compound	symmetry	case	theory	remark	result
the gas-phase protolysis W(OH)3F3 + H2O → W(OH)4F2 + HF	-	-	transition-state theory with Eckart tunneling on CCSD(T)//ωB97X-D3(BJ)	the same calculation in ωB97M-V missed its lab check on rates; its basis overbinds saddles with such heavy atoms, so the barrier is probably too low	log10 of the rate constant in cm³ molecule⁻¹ s⁻¹ (100 °C, high-pressure limit) -21.9; log10 of the rate constant in cm³ molecule⁻¹ s⁻¹ (200 °C, high-pressure limit) -20.3; log10 of the rate constant in cm³ molecule⁻¹ s⁻¹ (300 °C, high-pressure limit) -19.2; log10 of the rate constant in cm³ molecule⁻¹ s⁻¹ (400 °C, high-pressure limit) -18.4
regular C-O bond near the interface of SiO2 on 4H-SiC(1-100)	-	0.4 Å into the amorphous SiO2 from interface 1, total charge 0, reaction: C-O + HF → C-F + H-O	r2SCAN	one path at one site in one model; may include a change elsewhere in the stack; not checked against measurements	energy of the initial state relative to the neutral site alone and HF in the gas -0.22 eV; energy of the transition state relative to the neutral site alone and HF in the gas 1.64 eV; energy of the final state relative to the neutral site alone and HF in the gas 0.90 eV
alpha-quartz GeO2	P3121	Mg on Ge's site, charge +1, spin 3/2, about C2 symmetry, nucleus: O with 1 Ge at 1.75 Å and 1 Mg at 1.90 Å, 3.06 Å from the atom with the most spin, mean of 2 alike	HSE06	a lower, rearranged state exists; the ground state is unsure	principal ¹⁷O hyperfine value (smallest in size) 14.2 MHz; principal ¹⁷O hyperfine value (middle in size) 14.6 MHz; principal ¹⁷O hyperfine value (largest in size) -60.5 MHz; core-polarization part of the isotropic ¹⁷O hyperfine coupling 21.8 MHz
tetragonal ZrSiO4	I41/amd	H_i-H_i, charge -1, spin 1/2, about C1 symmetry, nucleus: Zr with 8 O at 2.15 to 2.30 Å and 2 H at 2.29 to 2.46 Å, 3.63 Å from the atom with the most spin	r2SCAN on HSE06 geometries	hardly checked against measurements for such a metal; this charge is never the stable one; much of the isotropic part may be the PAW potential's error; the isotropic part is numerically unsure by about 3 MHz; the orbital term is left out, and may be large; the isotropic part lacks core polarization; in a test radical the isotropic part was over 25% off the all-electron value	isotropic ⁹¹Zr hyperfine coupling a 31.3 MHz
W substituting for Si at the coincidence interface of tetragonal MoSi2(110) with Ti-terminated TiN(111)	-	Γ = 1/0.71 atoms/nm², 4:9 interface supercell, twisted by 0.1°, TiN lattice strained 0.9% and 0.6%	r2SCAN	not checked against measurements; an idealized interface, with no sites tried inside the TiN	segregation energy from a substitutional site in bulk MoSi2 (negative if bound) (most stable site) -1.97 eV
Pd2Si	P-62m	dissolved Hf, rich limits set by the pure elements or spontaneous vacancies, ignoring other compounds	RPBE on r2SCAN geometries	the same calculation in r2SCAN missed its lab check; this route is in doubt	equilibrium activation energy of diffusion by Pd vacancies, from its most stable site (Pd-rich) 4.14 eV; equilibrium activation energy of diffusion by Pd vacancies, from its most stable site (Si-rich) 1.61 eV
B1 MgO	-	N_O-N_O, defect charge +4, point group C2v	HSE06 at r2SCAN's lattice	-	bond length N-N (at the defect) 1.111 Å
fluorinated hexagonal (wurtzite) ZnO(10-10) with a surface F density of 11.9 nm⁻²	-	O atom (bonded to C, and to Zn of the surface; accepting an H bond from O) of intact adsorbed acetylacetone (enol), surface coverage 0.75 nm⁻²	PBEsol ΔSCF on r2SCAN+rVV10 geometries	its lab check passed, but had no case like this; the surface is metastable, as it has a lower form; at best metastable, as a reacted form is lower; a bond of the surface opens	core-level O 1s binding energy (from the vacuum level of the adsorbate-free surface, calibrated to one measured line) 538.79 eV; core-level O 1s binding-energy shift (relative to the substrate's own line) 1.60 eV